| Compound | Symmetry | System | Functional | Remark | Result |
|---|---|---|---|---|---|
| wurtzite AlN | P63mc | Be on Al's site next to Be on Al's site, charge -1, spin 1/2, about Cs symmetry, nucleus: N with 1 Be at 1.71 Å and 3 Al at 1.88 Å, 3.22 Å from the atom with the most spin | r²SCAN on HSE06 geometries | - | ¹⁴N NQCC -0.32 MHz; net unpaired spin inside the atomic Voronoi polyhedron 0.021 electrons |
| α-cristobalite SiO2(101) with 4.9 single silanols per nm² | - | band of the Hf-O stretch of O bonded to Al and Hf (mixed with the Al-O stretch of O bonded to Al and Hf; one mode per cell) at the reacting site after the step Al-O-H* + HfCl4 → Al-O-HfCl3* + HCl (earlier: AlMe3 monomer binds at O-H and loses Me as CH4, then H2O replaces the grafted group's Me with OH, releasing CH4 (twice)), 1.6 nm² cell | rev-vdW-DF2 | such values missed their lab check in r2SCAN+rVV10; the product may have lower forms | wave number (harmonic) 921 cm-1 |
| tetragonal (P4mm) PbTiO3(001) sandwiched between short-circuited Ir(001) electrodes | - | 16 cation planes thick, ending in TiO2 below and PbO above, fcc Ir strained to fit the film, abrupt single-domain model, polarized toward the top interface | PBEsol on r²SCAN+rVV10 geometries | the same calculation in HSE06 missed its lab check | φBn at the interface where P points from the electrode into the film 0.53 eV; electron SBH at the interface on the head side of the polarization vector 0.80 eV; hole barrier Φh at the interface with negative bound polarization charge 1.19 eV; Schottky barrier for holes ΦBp (P toward the contact) 0.92 eV |
| amorphous In-Ga-Zn oxide (In:Ga:Zn = 1:4:1) | - | Ga atom (bonded to 4 O; 2.78 Å from the defect) at an O vacancy holding two H (charge 0; as two H on metals; the missing O was bonded to 1 In, 1 Ga and 1 Zn; nearest metals Zn at 2.1 Å, Ga at 2.2 Å, In at 2.6 Å, Ga at 2.8 Å and Zn at 3.1 Å) | DFT (r2SCAN) | not checked against measurements; a learned potential made the glass; with the core hole its sign may differ | Ga 1s binding energy shift in the initial-state approximation, relative to the Ga mean in the pristine film 0.01 eV; initial-state Ga 1s core-level binding energy shift relative to the same atom in the defect-free structure 0.11 eV |
| baddeleyite (ZrO2) | - | pair made of substitutional Ga on the Zr site and substitutional Nb on the Zr site, charge -1, spin 1/2, about C1 symmetry, nucleus: Nb with 7 O at 1.99 to 2.28 Å, part of the defect and with the most spin | DD-PBE0 on HSE06 geometries | transition-metal guests' couplings missed their lab check; the orbital term is left out, and may be large | anisotropic hyperfine constant b of ⁹³Nb (A∥ = a + 2b) 107 MHz |
| inward diffusive transport of O at the mixed Al–Ru termination of RuAl(110) | - | the most weakly bound atom of an adsorbed layer of 5.3 O atoms/nm² (4 per cell), with the others left on the surface, from its most stable site on the surface to that up to 2.15 Å deep | rev-vdW-DF2 | not checked against measurements | zero-point-exclusive overall barrier height 1.53 eV; shift in activation energy due to zero-point vibrations -0.02 eV; frequency factor at 300 °C 6e+12 s⁻¹ |
| ZnInGaO4 | R3m | substitutional Mn on the In site, ordered model, charge +1, 3 unpaired electrons | DFT (PBEsol) | its small supercell probably lowers the symmetry | on-site spring constant k_min of manganese in the most compliant direction 17.6 eV/Å²; middle eigenvalue of the on-site force-constant matrix of Mn 22.1 eV/Å²; largest eigenvalue of the on-site force-constant matrix of Mn 22.1 eV/Å² |
| reconstructed fluorinated β-Ga2O3(010) with terminal and bridging F, after replacing 0.7 O per nm² by 2 F each | - | reaction O(surface) + F2(g) → 2 F(surface) + 1/2 O2(g), 1.37 nm² cell | rev-vdW-DF2//r²SCAN+rVV10 | not checked against measurements; a rebuilt layer, which a real surface needn't reach | mean energy of reaction for building up this coverage from zero -3.69 eV |
| W substituting for Cu at the coincidence interface of Al-terminated θ-CuAl2(001) with TiN(001) | - | one solute atom per 0.72 nm², matched at 1:4 surface cells, rotated by 0°, TiN strained by 0.3% and 0.3% | DFT (r2SCAN) | this method missed its lab check; an idealized interface, with no sites tried inside the TiN; may depend strongly on the coverage | Rice-Wang strengthening energy per solute atom (positive = strengthening, negative = embrittling), solute remaining on the CuAl2 surface 0.55 eV; change in Griffith work of interfacial separation due to the solute, per unit area, solute on the CuAl2 free surface after cleavage 0.12 J m⁻² |
| bare Mo(110) | - | C atom (bonded to 3 H and N; one of 3 alike) of intact adsorbed AlH3(NMe3), coverage 0.89 per nm² | r²SCAN ΔSCF on r²SCAN+rVV10 geometries | its lab check passed, but had no case like this; at best metastable, as a reacted form is lower; the hole is probably overscreened in this small cell; a charge-transfer final state, so the main line may lie higher | binding energy of the C 1s photoemission line (zero at the Fermi level, calibrated using one measured line) 287.57 eV |
| surface reaction CHCHO(ads) + O(ads) → CHCO(ads) + OH(ads) on Rh(100) | - | - | harmonic transition-state theory on RPBE//rev-vdW-DF2 | - | log10(kf/s⁻¹) at 200 °C, per site at unit coverages -1.9; log10(kf/s⁻¹) at 300 °C, per site at unit coverages 0.7; log10(kf/s⁻¹) at 400 °C, per site at unit coverages 2.5; log10 of the site-normalized backward rate constant in s⁻¹ at unit coverages, 300 °C -4.2 |
| 4H-SiC | P63mc | Cl on C's site next to vanadium (V, which isn't a vacancy) on Si's site, 4H polytype, charge -1, spin 3/2, on the hexagonal site of C and the hexagonal site of Si, about Cs symmetry, nucleus: C with 4 Si at 1.87 to 1.89 Å, 3.3 Å from the atom with the most spin | r²SCAN on HSE06 geometries | - | net unpaired spin inside the atomic Voronoi polyhedron 0.032 electrons |